Computed values

Calculations on AlInSbBi (Pmm2) with r²SCAN+rVV10 yield a DOS near EF (about ±0.4 eV) of 0.236 states/eV per atom.

Calculations on a neutral Si-on-C antisite (site 3 of 3) in SnSi5C6 (C2) (36-atom cell, from the pure elements) with PET-OMat-S (machine-learned potential) yield an E_f of 2.9 eV.

With r2SCAN, we obtain for the (11-20) surface of GaAl3As4 (P-3m1) (5.6 Å film) an ionization potential (IP) of 5.3 eV.

Calculations on neutral interstitial fluorine in zinc blende tantalum(IV) carbide (32-atom supercell, C-rich conditions) with PBE yield an E_f of -1.2 eV.